Calculated properties

HSE12s predicts that the (10-10) surface of Pd5Sn (space group R32) (8.3 Å film) (remark: doubtful: it includes the strain energy of another functional's geometry) has a surface energy of 1.44 J/m2.
DFT-PBEsol predicts that the (010) face of Al₄GaP₄As (space group Cm) (5.8 Å thick layer) has a surface energy of 0.98 J/m2.
HISS predicts that the (110) face of Zn₄Au₅Ge (space group P4/mmm) (9.1 Å thick layer) (remark: doubtful: it includes the strain energy of another functional's geometry) has a surface energy of 0.72 J/m2.
DFT-PBEsol predicts that the (110) face of CoV₈ (space group I4/mmm) (6.2 Å thick layer) has a surface energy of 3.07 J/m2.
PET-OMat-S (machine-learned potential) predicts that the (100) face of AlAg₂ (space group C2/m) (9.9 Å thick layer) has a surface energy of 0.87 J/m2.
optB88-vdW gives the (100) face of Al₂PdPtLa (space group P4/nmm) (6.5 Å thick layer) (remark: doubtful: it includes the strain energy of another functional's geometry) a surface energy of 1.37 J/m2.
DFT (LDA) gives the (11-20) face of Zn₄BeS₃Te₂ (space group R3m) (7.9 Å thick layer) (remark: doubtful: it includes the strain energy of another functional's geometry) a surface energy of 0.29 J/m2.
MACE-MPA-0 (machine-learned potential) predicts that the (110) face of ZnNi₄ (space group I4/m) (11.8 Å thick layer) has a surface energy of 2.74 J/m2.
PET-OMat-S (machine-learned potential) gives the (11-20) face of ZnRbP (space group P6₃/mmc) (10.1 Å thick layer) a surface energy of 0.36 J/m2.
DFT-HSE06 predicts that the (001) face of NiSeS (space group P2₁3) (8.5 Å thick layer) (remark: doubtful: it includes the strain energy of another functional's geometry) has a surface energy of -0.20 J/m2.
DFT-r2SCAN predicts that the (001) face of Cu₄Y₃Si₂ (space group C2/m) (15.3 Å thick layer) (remark: doubtful: the cells may differ in a second way, such as a distortion that only some of them made, so their differences needn't come from the stated change) has a surface energy of 1.22 J/m2.
vdW-DF predicts that the (11-20) face of Sr₂P (space group R-3m) (6.7 Å thick layer) (remark: doubtful: it includes the strain energy of another functional's geometry) has a surface energy of 0.68 J/m2.